Calculations on Sr2Zn3Ga4Sn (P-4m2) with AM05 yield a calculated Eg of 0.00 eV.

With PET-OMAD-S+D3(BJ) (machine-learned potential), we obtain for orthorhombic SnAu2S2Se (Cmc2_1) a volume per atom of 22.8 Å³ per atom.

With HSE06, we obtain for hexagonal ordered Cs2RbSb0.5P0.5 (P-6m2) an E_form of -0.28 eV/atom.

With optB88-vdW, we obtain for AuPd2In2 (I4mm) (on the lattice of AuCu2In2) an electronic density of states near the Fermi level (within about 0.2 eV) of 0.409 states/eV per atom.